Simulation summary

With SOGGA, we obtain for BeAg2SnSe4 (space group I-4) a formation energy from the elements of -0.31 eV atom⁻¹.
With DFT-r2SCAN, we obtain for ordered Ba₀.₅Sr₀.₅AgSb₀.₅As₀.₅ (space group C2/m) a formation energy from the elements of -0.91 eV atom⁻¹.
With rVV10, we obtain for ordered Bi₂Se₀.₅Te₂.₅ (space group C2/m) a formation energy from the elements of -0.25 eV atom⁻¹.
With BLYP, we obtain for GeSi5C5Sn (space group P3m1) a formation energy from the elements of 0.26 eV atom⁻¹.
Calculations on AgScSe₂ (space group R3m) with DFT-HSE06 yield a formation energy from the elements of -1.31 eV atom⁻¹.
Calculations on Nb3VSi2C2 (space group P3m1) with WC (remark: doubtful: it includes the strain energy of another functional's geometry) yield a formation energy from the elements of -0.61 eV atom⁻¹.
Calculations on FeW₅ (space group P4/mmm) with DFT (LDA) yield a formation energy from the elements of 0.09 eV atom⁻¹.
Calculations on AgIr₂In₃ (space group P4/mmm) with DFT-r2SCAN yield a formation energy from the elements of -0.07 eV atom⁻¹.
Calculations on Ca2PdCuP2 (space group P-6m2) with vdW-DF-cx yield a formation energy from the elements of -0.98 eV atom⁻¹.
With LAK, we obtain for MgHg5S5Se (space group Cm) (remark: doubtful: it includes the strain energy of another functional's geometry) a formation energy from the elements of -0.30 eV atom⁻¹.
With PET-MAD-S 1.6 (machine-learned potential), we obtain for LaZnAs (space group P63/mmc) a formation energy from the elements of -0.94 eV atom⁻¹.
With DFT (LDA), we obtain for Ga₂Au₂Ba (space group I4/mmm) a formation energy from the elements of -0.62 eV atom⁻¹.
With DFT-r2SCAN, we obtain for PbMg₂S₃ (space group P3̄m1) a formation energy from the elements of -1.29 eV atom⁻¹.
Calculations on Ga₅In₂P₃As₄ (space group R3m) with r2SCAN+D4+SOC (remark: doubtful: it includes the strain energy of another functional's geometry) yield a formation energy from the elements of -0.42 eV atom⁻¹.
Calculations on AlAuSe₂ (space group I4̄2d) with DFT (LDA) yield a formation energy from the elements of -0.43 eV atom⁻¹.
With optB88-vdW, we obtain for Sc2Cu3In2 (space group R-3m) (remark: doubtful: it includes the strain energy of another functional's geometry) a formation energy from the elements of -0.19 eV atom⁻¹.
Calculations on Ga₄InMgS₈ (space group F4̄3m) with MS-PBEl yield a formation energy from the elements of -0.58 eV atom⁻¹.
Calculations on Ir₃Se₈ (space group R3̄) with DFT-PBEsol yield a formation energy from the elements of -0.33 eV atom⁻¹.
With DFT-PBEsol, we obtain for ordered Ge₀.₇Si₀.₃ (space group Imm2) a formation energy from the elements of 0.01 eV atom⁻¹.
With r2SCAN+D3(BJ), we obtain for CdK₂GeSe₄ (space group I4̄2m) a formation energy from the elements of -0.98 eV atom⁻¹.
Calculations on Al₂BaAs₂ (space group R3̄m) with DFT (LDA) (remark: doubtful: it includes the strain energy of another functional's geometry) yield a formation energy from the elements of -0.65 eV atom⁻¹.
With SevenNet-0 (machine-learned potential), we obtain for PtRuO₄ (space group Cmmm) a formation energy from the elements of -0.77 eV atom⁻¹.
Calculations on Al₂SrC₂ (space group P3̄m1) with DFT (LDA) yield a formation energy from the elements of -0.16 eV atom⁻¹.
With DFT-r2SCAN, we obtain for NbPd3 (space group P63/mmc) a formation energy from the elements of -0.42 eV atom⁻¹.